Simulation summary

formula, case, functional, remark, ¹⁷O QCC (C_Q) [MHz]
"InGaZnO4 (amorphous, quench rate = 3 K/ps)", "O atom (bonded to 1 In, 1 Ga and 1 Zn; 3.04 Å from the defect) at interstitial H (charge -1; as H on metal; nearest metals In at 1.8 Å, Zn at 1.9 Å, Zn at 2.1 Å, Zn at 2.3 Å and In at 3.2 Å)", HSE06 on r²SCAN geometries, such values missed their lab check; a learned potential made the glass; usually not the lowest form at this charge; includes a lasting rearrangement of the glass, 4.90